Computed values

* beta-Ga2O3 in C2/m, Sb on Ga's site, charge +1, spin 1/2, on the Ga site with 6 O at a mean 2.00 Å, about Cs symmetry, nucleus: Ga with 4 O at 1.82 to 1.85 Å, 3.42 Å from the atom with the most spin, mean of 2 alike: r2SCAN on HSE06 geometries (remark: this charge is never the stable one) ⁶⁹Ga quadrupolar coupling constant CQ -23.7 MHz, Voronoi spin population of the atom 0.009 electrons